Simulation summary

KNaPdS2 (Cmc21) was studied in HSE06 hybrid DFT (remark: doubtful: it includes the strain energy of another functional's geometry), where its ΔE_f equals -1.01 eV atom⁻¹.

Within DFT (PBEsol), Ge1 Ru1 Zr1 (Pnma) is found to have a ΔE_f of -0.78 eV atom⁻¹.

Within GAM, N1 Sc2 Zn1 (Cmcm) (remark: doubtful: it includes the strain energy of another functional's geometry) is found to have a ΔE_f of -0.69 eV atom⁻¹.

Within MS-PBEl, ordered Zn0.5Cd0.5WSe4 (P2) (remark: doubtful: it includes the strain energy of another functional's geometry) is found to have a ΔE_f of -0.06 eV atom⁻¹.